Computed values

| compound | symmetry | system | functional | remark | result |
|---|---|---|---|---|---|
| A15 niobium-tin | Pm-3n, no. 223 | Cd incorporated on the Nb sublattice, 1 in 24 | mBEEF | - | average DOS within approximately ±0.4 eV of the Fermi level 0.901 states/eV per atom |
| Rh<sub>4</sub>Mo | I4/mmm, no. 139 | - | HISS | - | average DOS within approximately ±0.4 eV of the Fermi level 0.610 states/eV per atom |
| MgMoPt6 | P4/mmm | neutral Mg-on-Pt antisite (next to 4 Mo and 8 Pt), 32-atom cell | SCAN | - | average DOS within approximately ±0.4 eV of the Fermi level 0.591 states/eV per atom |
| Mg2LaPd | Cmcm | - | HSE06 | - | average DOS within approximately ±0.4 eV of the Fermi level 0.461 states/eV per atom; G<sub>H</sub> 25.09 GPa; Hill-averaged Young's modulus 65.38 GPa; Voigt-Reuss-Hill Poisson ratio ν<sub>VRH</sub> 0.303; longitudinal sound speed in the polycrystalline material 4.162 km s⁻¹; transverse sound velocity v<sub>t</sub> of the polycrystalline aggregate 2.213 km s⁻¹ |
| UOTe (uranium oxytelluride) | P4/nmm, no. 129 | - | OFR2 | doubtful | average DOS within approximately ±0.4 eV of the Fermi level 1.140 states/eV per atom; spin polarization near the Fermi level 92.77 % |
| Cr<sub>2</sub>Mo | Fd-3m, no. 227 | - | vdW-DF2 | - | average DOS within approximately ±0.4 eV of the Fermi level 1.347 states/eV per atom |
| W2B | I4/mcm | - | r2SCAN | - | average DOS within approximately ±0.4 eV of the Fermi level 0.506 states/eV per atom |
| Ga<sub>5</sub>Ca<sub>3</sub> | P2<sub>1</sub>/m, no. 11 | neutral Ca monovacancy (next to 4 Ca and 11 Ga), 32-atom cell | PBEsol | - | average DOS within approximately ±0.4 eV of the Fermi level 0.368 states/eV per atom |